With r2SCAN, we obtain for Y4Pd3Sn in Pmm2 a nearest neighbours (Y–Pd) of 2.85 Å and a nearest neighbours (Pd–Sn) of 2.89 Å.

Calculations on CdCl₃FRb₂ in Immm, #71 with r2SCAN+rVV10 shifted to the HSE06 gap yield an onset of direct absorption at 1 per μm of 5.54 eV, a theoretical onset above band gap of 0.55 eV, an onset of direct absorption at 10 per μm of 6.20 eV, a direct absorption at 589 nm of 0.00 per μm and an efficiency of an ideal solar cell 0.5 μm thick by direct absorption of 0.0 %.

Calculations on Ge₆LaRu₄ in I-42m, #121 with r2SCAN yield a plasma frequency of 1.92 eV, a rms Fermi velocity of 2.35 ×10⁵ m/s, a resistivity times mean free path of 31.7 ×10⁻¹⁶ Ω m², a lowest plasma frequency of 1.89 eV, a highest plasma frequency of 1.98 eV and a resistivity times mean free path along best axis of 29.7 ×10⁻¹⁶ Ω m².

With r2SCAN, we obtain for La2Ni3 in Cmce a formation energy of -0.27 eV per atom.

Calculations on GaPd₃ in P4/mbm, #127 with r2SCAN yield a permittivity at 633 nm (ε1) of -4.4 and a permittivity at 633 nm (ε2) of 20.

With r2SCAN+rVV10, we obtain for As₃GaK₆ in P2₁/m, #11 an electrons per atom (filled shells, K 3p) of 6.0, a band centre from the valence band top (filled shells, K 3p) of -14.97 eV, an electrons per atom (filled shells, Ga 4s) of 1.1, a band centre from the valence band top (filled shells, Ga 4s) of -6.56 eV, an electrons per atom (filled shells, Ga 4p) of 2.1 and an electrons per atom (filled shells, As 4s) of 1.7.

Calculations on BaPt₂Sb in R-3m, #166 with r2SCAN+rVV10 yield a nearest neighbours (Pt–Sb) of 2.69 Å and a nearest neighbours (Ba–Pt) of 3.35 Å.

Calculations on Al₁₇La₂ in R-3m, #166 with r2SCAN yield a bulk modulus of 81 GPa.

With r2SCAN+rVV10, we obtain for I₂PuSe₂ in P-1, #2 an electron mass within layers of 19 m_e, an electron density of states mass of 15 m_e, an effective density of conduction states at 300 K of 1.4e+21 per cm³, a distance to the next conduction band of its spin of 0.01 eV, a hole mass of 9.3 m_e and a hole mass within layers of 7.8 m_e.

With r2SCAN+U, we obtain for CoDy₂O₁₄S₂Te₂ in P-1, #2 an electron effective mass of 49.00 electron masses.

Calculations on YFeF5 in C2/c with r2SCAN+U yield a bulk over shear modulus of 2.79, a longitudinal sound speed of 6.02 km/s, a transverse sound speed of 2.96 km/s, a mean sound speed of 3.33 km/s, a Debye temperature of 401 K and a minimum lattice thermal conductivity of 1.1 W/(m K).

With r2SCAN, we obtain for Y2CrS4 in Pca21 a nearest neighbours (Cr–S) of 2.43 Å and a nearest neighbours (Y–S) of 2.67 Å.

With r2SCAN, we obtain for Ru₂Ta in Cmmm, #65 a volume of 14.9 Å³ per atom.

Calculations on CrInSe₂ in R3m, #160 with r2SCAN yield a nearest neighbours (Cr–Se) of 2.56 Å and a nearest neighbours (In–Se) of 3.19 Å.

With r2SCAN+rVV10 shifted to the HSE06 gap, we obtain for BaFLaSe₂ in P4/nmm, #129 a theoretical onset above band gap of 1.81 eV, an onset of direct absorption at 10 per μm of 3.15 eV, a direct absorption at 589 nm of 0.32 per μm and an efficiency of an ideal solar cell 0.5 μm thick by direct absorption of 10.1 %.

With r2SCAN+rVV10, we obtain for CH₃CoNa₃O₇P₂ in P2₁/m, #11 an electron mass (along b) of 28 m_e.